Relaxed structures from a DFT study of Cl on Te's site in BiSbTe3 (P2/m)

They can include metastable forms and reference structures, such as a clean host or a free molecule. Learned potentials proposed many of the starting structures, and made any amorphous part.

A periodic cell (Bi10ClSb10Te29, charge +1), relaxed in r2SCAN+rVV10:
50
Lattice="-7.5259 8.6777 0.0044 5.0161 4.3389 10.3884 2.5098 8.6777 -10.3928" pbc="T T T"
Sb 1.12 10.852 -8.547
Bi -2.547 13.048 -8.281
Te 0.096 8.699 -6.716
Te 0.112 12.981 -6.71
Te -3.811 15.246 -6.606
Te -1.188 6.517 -3.787
Te -1.196 10.84 -3.752
Te -1.215 15.195 -3.776
Te 2.448 8.729 -3.7
Te -5.1 13.017 -3.678
Te 2.436 12.985 -3.728
Sb 1.187 15.151 -2.071
Sb 1.228 6.501 -2.007
Bi -2.478 8.666 -2.032
Sb -6.277 10.832 -1.968
Sb 1.254 10.83 -1.976
Bi -2.495 12.986 -2.036
Bi 5.009 12.994 -2.03
Bi -2.49 17.395 -2.029
Te -0.009 4.355 -0.038
Te 0.012 8.673 0.005
Te -3.749 10.847 -0.014
Te 3.767 10.843 0.014
Te 0.011 13.037 0.01
Te 3.786 15.219 0.046
Te 0.011 17.324 0.028
Te -0.002 21.678 -0.011
Te -3.78 6.54 0.074
Te 3.752 6.471 0.074
Bi 2.557 4.408 1.948
Bi -4.986 8.628 1.929
Sb -1.201 6.523 2.03
Sb -1.232 10.857 2.001
Sb 6.282 10.858 2.014
Sb -1.211 15.206 2.022
Bi 2.502 8.703 2.065
Bi 2.467 13.016 2.072
Cl 1.25 2.175 3.372
Te -2.413 8.672 3.677
Te 5.117 8.674 3.71
Te -2.438 12.986 3.694
Te 1.24 6.488 3.777
Te 1.198 10.851 3.791
Te 1.206 15.181 3.812
Te 3.815 6.482 6.605
Te -3.729 10.841 6.641
Te -0.096 8.69 6.691
Te -0.097 13.007 6.719
Bi 2.554 8.631 8.272
Sb -1.273 10.842 8.419

A periodic cell (Bi10ClSb10Te29, charge +1), relaxed in r2SCAN+rVV10:
50
Lattice="-7.5259 8.6777 0.0044 5.0161 4.3389 10.3884 2.5098 8.6777 -10.3928" pbc="T T T"
Sb 1.267 10.852 -8.355
Bi -2.535 13.01 -8.387
Te 0.087 8.641 -6.679
Te 0.122 12.95 -6.741
Te 3.731 10.846 -6.621
Te -3.791 15.162 -6.628
Te -1.2 10.842 -3.753
Te -1.206 15.148 -3.751
Te -1.225 6.506 -3.746
Te 2.41 8.668 -3.704
Te 2.497 13.034 -3.668
Te -5.141 12.969 -3.633
Bi 5.017 13.002 -2.051
Bi -2.51 17.333 -2.051
Sb 1.22 6.502 -1.969
Bi -2.522 8.663 -2.037
Sb -6.281 10.843 -2.029
Sb 1.253 10.805 -2.009
Bi -2.484 12.987 -2.007
Sb 1.234 15.184 -1.957
Te -0.005 4.339 0.012
Te -3.768 6.513 -0.009
Te -0.011 8.688 -0.008
Te -3.782 10.847 0.013
Te 3.78 10.843 -0.019
Te 0.007 13.003 0.001
Te -3.763 15.183 0
Te 3.765 15.174 0.002
Te 0.001 17.353 -0.021
Sb -1.239 6.497 1.944
Bi 2.502 4.355 2.042
Bi -5.02 8.69 2.046
Bi 2.479 8.701 1.999
Sb 6.275 10.841 2.014
Sb -1.258 10.88 1.999
Bi 2.514 13.027 2.032
Sb -1.229 15.182 1.961
Te 5.136 8.722 3.622
Te 1.201 6.538 3.741
Te -2.5 8.655 3.659
Te 1.197 10.848 3.745
Te -2.416 13.022 3.694
Te 1.22 15.181 3.74
Te 3.787 6.53 6.621
Te -3.734 10.841 6.614
Te -0.124 8.735 6.731
Te -0.089 13.048 6.67
Sb -1.274 10.828 8.348
Bi 2.526 8.676 8.382
Cl 5.011 4.341 10.374

A periodic cell (Bi10ClSb10Te29, charge -1), relaxed in r2SCAN+rVV10:
50
Lattice="-7.5259 8.6777 0.0044 5.0161 4.3389 10.3884 2.5098 8.6777 -10.3928" pbc="T T T"
Cl 2.506 8.797 -9.734
Bi -2.464 12.973 -8.45
Sb 1.2 10.905 -8.233
Te 0.043 8.664 -6.609
Te 3.688 10.893 -6.568
Te 0.024 13.031 -6.64
Te -3.796 15.115 -6.594
Te -1.224 15.132 -3.752
Te -1.271 6.48 -3.734
Te 2.394 8.672 -3.673
Te -1.246 10.821 -3.736
Te -5.118 13.045 -3.669
Te 2.457 12.99 -3.655
Sb -6.272 10.909 -2.153
Bi 5.625 12.851 -2.06
Sb 1.339 15.153 -2.088
Bi -2.55 8.672 -2.001
Sb 1.332 10.89 -2.038
Bi -2.471 12.969 -1.993
Bi -2.51 17.287 -2.032
Sb 1.142 6.507 -1.904
Te -0.045 4.316 0.02
Te -3.854 6.514 -0.016
Te 3.728 6.515 -0.013
Te -0.068 8.639 0.003
Te -3.813 10.808 0.005
Te 3.806 10.883 -0.039
Te 3.803 15.113 -0.006
Te -0.044 17.408 0.024
Te -0.029 12.986 0.051
Sb -1.317 6.512 1.892
Sb -1.198 15.248 1.902
Bi 2.43 4.377 2.032
Bi 2.499 8.723 2
Sb -1.295 10.922 1.975
Bi 2.517 13.01 2.035
Sb 6.286 10.805 2.087
Bi -5 8.687 2.163
Te 1.18 6.54 3.702
Te -2.433 8.643 3.712
Te 5.097 8.677 3.682
Te -2.456 13.015 3.652
Te 1.199 15.187 3.709
Te 1.172 10.856 3.756
Te -3.795 10.692 6.384
Te 3.822 6.495 6.549
Te -0.073 8.535 6.648
Te -0.15 13.084 6.605
Bi 2.406 8.615 8.323
Sb -1.696 11.276 8.279

A periodic cell (Bi10ClSb10Te29, charge +1), relaxed in r2SCAN+rVV10:
50
Lattice="-7.5259 8.6777 0.0044 5.0161 4.3389 10.3884 2.5098 8.6777 -10.3928" pbc="T T T"
Sb 1.293 10.859 -8.413
Bi -2.496 13.035 -8.394
Te 0.086 8.668 -6.732
Te 0.109 13.014 -6.738
Te -3.754 15.28 -6.716
Te 3.721 10.855 -6.633
Te -1.193 10.854 -3.782
Te -1.251 6.575 -3.719
Te 2.419 8.685 -3.692
Te 2.446 13.029 -3.688
Te -5.096 13.065 -3.724
Te -1.243 15.107 -3.711
Sb -6.324 10.835 -2.13
Sb 1.25 6.513 -1.966
Bi -2.487 8.691 -2.038
Sb 1.236 10.831 -2.022
Bi -2.498 12.979 -2.036
Bi 5.047 12.976 -2.043
Sb 1.25 15.145 -1.963
Bi -2.501 17.343 -2.035
Te 0.016 4.332 -0.007
Te -3.748 6.529 -0.022
Te -7.486 8.69 -0.03
Te 0.012 8.695 -0.022
Cl -3.75 10.845 0.01
Te 3.779 10.866 -0.023
Te -0.009 13.02 0.003
Te -3.76 15.178 -0.007
Te 3.77 15.181 -0.013
Te 0.006 17.365 -0.022
Sb -1.237 6.499 1.923
Sb 6.288 10.904 1.908
Bi 2.511 4.339 2.014
Bi -4.997 8.737 2.032
Bi 2.533 8.671 1.989
Bi 2.5 13.058 2.024
Sb -1.223 15.215 1.993
Sb -1.184 10.866 2.075
Te 1.261 6.453 3.692
Te -2.395 8.638 3.694
Te 5.119 8.724 3.653
Te 1.186 10.837 3.746
Te -2.416 13.025 3.69
Te 1.221 15.223 3.751
Te 3.851 6.53 6.617
Te -3.715 10.825 6.609
Te -0.08 8.653 6.7
Te -0.071 13.017 6.665
Bi 2.494 8.693 8.389
Sb -1.275 10.83 8.366

A periodic cell (Bi20ClSb20Te59, charge +1), relaxed in r2SCAN+rVV10:
100
Lattice="10.0357 4.3389 -10.3972 -2.5098 13.0166 10.3928 12.5419 4.3389 10.384" pbc="T T T"
Te 7.595 4.323 -6.723
Te 11.211 6.499 -6.65
Te 13.864 6.515 -3.763
Te 9.971 4.359 -3.684
Te 6.3 6.45 -3.701
Te 9.952 8.667 -3.685
Bi 12.557 8.686 -2.057
Bi 5.029 4.33 -2.035
Sb 8.777 6.493 -1.959
Sb 16.285 6.505 -2.008
Sb 8.761 10.835 -2.004
Cl 3.765 2.17 0.006
Te 7.51 4.337 0.007
Te 3.758 6.49 0.002
Te 11.287 6.518 -0.006
Te 7.521 8.676 0.007
Te 15.049 8.681 -0.018
Te 11.287 10.85 -0.014
Te 7.533 13.022 -0.022
Sb 6.278 15.206 1.943
Bi 2.496 4.33 2.026
Bi 10.034 4.364 1.995
Sb 6.28 6.516 1.987
Sb 13.821 6.515 1.983
Bi 2.514 8.685 2.004
Bi 10.016 8.689 2.034
Bi 17.549 8.683 2.015
Sb 21.33 10.843 1.97
Sb 6.292 10.863 1.99
Sb 13.813 10.851 1.977
Bi 10.041 13.018 1.997
Bi 17.544 13.004 2.025
Sb 13.819 15.188 1.983
Bi 10.025 17.37 2.023
Te 5.074 4.341 3.697
Te 1.224 6.443 3.702
Te 8.717 6.507 3.741
Te 16.239 6.507 3.74
Te 5.083 8.691 3.681
Te 12.615 8.674 3.67
Te 16.235 10.837 3.74
Te 8.717 10.871 3.744
Te 5.101 13.03 3.669
Te 12.614 13.007 3.669
Te 20.132 12.991 3.665
Te 8.751 15.247 3.689
Te 16.244 15.176 3.739
Te 12.604 17.333 3.692
Te 3.829 6.535 6.635
Te 11.377 6.516 6.638
Te 11.351 10.861 6.631
Te 3.841 15.198 6.636
Te 11.36 15.201 6.63
Te 18.877 15.166 6.626
Te 7.463 4.356 6.707
Te -0.066 8.669 6.702
Te 7.451 8.707 6.708
Te 14.992 8.705 6.678
Te 3.791 10.92 6.679
Te 7.462 13.043 6.702
Te 14.981 13.029 6.702
Te 14.981 17.362 6.699
Sb 13.741 6.511 8.293
Bi 10.05 13.034 8.343
Bi 17.579 17.348 8.335
Bi 10.036 4.317 8.379
Sb 6.257 6.518 8.397
Bi 2.502 8.676 8.38
Bi 10.033 8.698 8.363
Sb -1.264 10.842 8.396
Sb 13.775 10.849 8.386
Sb 6.26 10.873 8.417
Bi 2.522 13.03 8.359
Bi 17.553 13.019 8.374
Sb 6.266 15.195 8.398
Sb 13.782 15.186 8.392
Bi 10.048 17.354 8.355
Te 8.78 6.512 10.38
Te 5.019 8.689 10.384
Te 12.541 8.67 10.378
Te 8.779 10.85 10.381
Te 1.257 10.869 10.382
Te -2.493 13.022 10.375
Te 5.019 13.029 10.387
Te 12.539 13.009 10.383
Te 8.78 15.187 10.386
Te 16.308 15.187 10.384
Te 12.548 17.357 10.386
Te 16.309 19.519 10.374
Sb 11.299 10.824 12.348
Bi 7.526 13.002 12.405
Sb 11.301 15.18 12.369
Bi 15.038 17.353 12.427
Sb 3.816 15.187 12.466
Te 10.108 12.993 14.059
Te 6.181 15.183 14.126
Te 13.729 15.166 14.132
Te 10.097 17.342 14.058
Te 8.842 15.192 17.025
Te 12.484 17.356 17.068

A periodic cell (Bi10ClSb10Te29, charge +1), relaxed in HSE06:
50
Lattice="-7.5259 8.6777 0.0044 5.0161 4.3389 10.3884 2.5098 8.6777 -10.3928" pbc="T T T"
Sb 1.286 10.86 -8.399
Bi -2.511 13.025 -8.39
Te 0.1 13.007 -6.753
Te 0.087 8.664 -6.75
Te 3.713 10.844 -6.66
Te -3.77 15.264 -6.732
Te -1.246 6.564 -3.671
Te -1.199 10.843 -3.736
Te -5.105 13.059 -3.672
Te -1.239 15.103 -3.661
Te 2.413 8.682 -3.647
Te 2.428 13.027 -3.648
Sb -6.338 10.822 -2.087
Sb 1.251 6.506 -1.953
Bi -2.49 8.666 -2.027
Sb 1.226 10.819 -1.999
Bi -2.488 12.987 -2.029
Bi 5.031 12.966 -2.031
Bi -2.504 17.337 -2.003
Sb 1.249 15.137 -1.943
Te -0.004 4.329 -0.001
Te -3.758 6.508 -0.011
Te 0.009 8.684 -0.006
Cl -3.755 10.84 -0.017
Te 3.764 10.857 -0.011
Te -0.006 13.014 0.02
Te -3.762 15.177 0.009
Te 3.766 15.168 0.002
Te 0.004 17.355 -0.004
Sb -1.25 6.493 1.943
Sb 6.28 10.883 1.933
Bi 2.491 4.343 2.024
Bi -5.034 8.698 2.024
Bi 2.525 8.667 1.976
Bi 2.498 13.057 2.02
Sb -1.225 15.202 2.003
Sb -1.184 10.856 2.081
Te 5.114 8.706 3.637
Te 1.253 6.445 3.666
Te -2.416 8.63 3.665
Te 1.17 10.83 3.716
Te -2.423 13.019 3.679
Te 1.211 15.214 3.73
Te 3.85 6.515 6.663
Te -0.094 8.644 6.744
Te -3.715 10.812 6.656
Te -0.084 13.01 6.707
Bi 2.495 8.679 8.402
Sb -1.284 10.815 8.381
Te -2.496 13.019 10.367

A periodic cell (Bi10ClSb10Te29, net moment 1 μB), relaxed in HSE06:
50
Lattice="-7.5259 8.6777 0.0044 5.0161 4.3389 10.3884 2.5098 8.6777 -10.3928" pbc="T T T"
Sb 1.284 10.858 -8.415
Bi -2.507 13.026 -8.395
Te 0.086 8.661 -6.765
Te 0.099 13 -6.764
Te 3.715 10.837 -6.668
Te -3.774 15.264 -6.75
Te -1.242 6.567 -3.661
Te -1.2 10.848 -3.731
Te -5.108 13.065 -3.657
Te 2.415 8.688 -3.634
Te 2.428 13.027 -3.634
Te -1.236 15.101 -3.646
Sb -6.333 10.828 -2.081
Bi -2.489 8.672 -2.034
Sb 1.229 10.824 -1.984
Bi -2.494 12.985 -2.021
Bi 5.033 12.969 -2.026
Bi -2.505 17.336 -1.999
Sb 1.251 6.509 -1.937
Sb 1.248 15.138 -1.933
Te 0.002 4.329 -0.001
Te -3.762 6.511 -0.012
Te 0.003 8.682 -0.007
Cl -3.759 10.841 -0.012
Te 3.756 10.854 -0.014
Te -0.012 13.011 0.018
Te -3.758 15.175 0.01
Te 3.774 15.171 0.004
Te 0.003 17.353 -0.003
Sb -1.249 6.494 1.928
Sb 6.283 10.884 1.921
Bi 2.492 4.337 2.031
Bi -5.027 8.701 2.017
Bi 2.527 8.667 1.97
Bi 2.497 13.055 2.015
Sb -1.226 15.203 1.993
Sb -1.189 10.853 2.076
Te 5.113 8.702 3.624
Te 1.247 6.442 3.654
Te -2.412 8.623 3.654
Te 1.171 10.829 3.704
Te -2.42 13.012 3.672
Te 1.213 15.213 3.72
Te 3.847 6.518 6.677
Te -3.718 10.812 6.667
Te -0.084 13.015 6.715
Te -0.093 8.646 6.755
Bi 2.494 8.68 8.411
Sb -1.28 10.818 8.39
Te -2.493 13.017 10.368

A periodic cell (Bi10ClSb10Te29, charge +1), relaxed in DD-RSH-CAM:
50
Lattice="-7.5259 8.6777 0.0044 5.0161 4.3389 10.3884 2.5098 8.6777 -10.3928" pbc="T T T"
Sb 1.287 10.857 -8.395
Bi -2.509 13.024 -8.38
Te 0.089 8.66 -6.723
Te 0.102 13.005 -6.726
Te -3.766 15.262 -6.703
Te 3.716 10.844 -6.625
Te -1.202 10.844 -3.771
Te -1.251 6.564 -3.7
Te 2.41 8.683 -3.674
Te 2.426 13.031 -3.674
Te -5.107 13.065 -3.703
Te -1.242 15.104 -3.691
Sb -6.339 10.827 -2.091
Sb 1.25 6.508 -1.956
Bi -2.495 8.674 -2.033
Sb 1.225 10.822 -2.002
Bi -2.493 12.983 -2.036
Bi 5.03 12.968 -2.041
Bi -2.506 17.337 -2.013
Sb 1.247 15.141 -1.946
Te -0.002 4.327 -0.001
Te -3.76 6.51 -0.012
Te 0.007 8.686 -0.006
Cl -3.755 10.84 -0.017
Te 3.762 10.857 -0.011
Te -0.008 13.011 0.021
Te -3.76 15.174 0.009
Te 3.768 15.168 0.003
Te 0.005 17.355 -0.003
Sb -1.248 6.49 1.946
Sb 6.283 10.88 1.936
Bi 2.495 4.336 2.031
Bi -5.028 8.702 2.032
Bi 2.527 8.668 1.986
Bi 2.499 13.055 2.03
Sb -1.225 15.199 2.007
Sb -1.183 10.853 2.085
Te 1.258 6.445 3.695
Te -2.413 8.624 3.694
Te 5.116 8.706 3.665
Te 1.174 10.829 3.749
Te -2.421 13.017 3.706
Te 1.215 15.214 3.764
Te 3.845 6.518 6.631
Te -3.719 10.812 6.621
Te -0.095 8.645 6.717
Te -0.085 13.012 6.68
Bi 2.494 8.678 8.393
Sb -1.284 10.818 8.377
Te -2.494 13.021 10.366

A periodic cell (Bi10ClSb10Te29, net moment 1 μB), relaxed in DD-RSH-CAM:
50
Lattice="-7.5259 8.6777 0.0044 5.0161 4.3389 10.3884 2.5098 8.6777 -10.3928" pbc="T T T"
Sb 1.286 10.855 -8.411
Bi -2.506 13.025 -8.384
Te 0.089 8.657 -6.738
Te 0.101 12.999 -6.738
Te -3.771 15.262 -6.72
Te 3.719 10.837 -6.633
Te -1.205 10.849 -3.766
Te -1.247 6.567 -3.691
Te 2.411 8.689 -3.66
Te 2.424 13.031 -3.66
Te -5.109 13.069 -3.689
Te -1.239 15.101 -3.677
Sb -6.332 10.833 -2.085
Bi -2.494 8.68 -2.042
Sb 1.227 10.828 -1.988
Bi -2.5 12.98 -2.029
Bi 5.032 12.971 -2.037
Bi -2.506 17.336 -2.01
Sb 1.25 6.512 -1.941
Sb 1.246 15.143 -1.935
Te 0.004 4.326 -0.002
Te -3.765 6.513 -0.013
Te 0 8.684 -0.006
Cl -3.76 10.842 -0.012
Te 3.755 10.854 -0.014
Te -0.014 13.008 0.018
Te -3.756 15.172 0.011
Te 3.775 15.172 0.005
Te 0.003 17.353 -0.003
Sb -1.247 6.491 1.931
Sb 6.285 10.88 1.924
Bi 2.497 4.329 2.038
Bi -5.02 8.706 2.025
Bi 2.528 8.668 1.982
Bi 2.498 13.053 2.026
Sb -1.226 15.2 1.998
Sb -1.189 10.849 2.08
Te 1.252 6.443 3.684
Te -2.41 8.618 3.684
Te 5.114 8.702 3.652
Te 1.177 10.829 3.736
Te -2.419 13.01 3.7
Te 1.218 15.213 3.754
Te 3.841 6.519 6.645
Te -3.723 10.812 6.632
Te -0.094 8.646 6.728
Te -0.085 13.016 6.686
Bi 2.493 8.679 8.399
Sb -1.28 10.821 8.386
Te -2.491 13.019 10.368
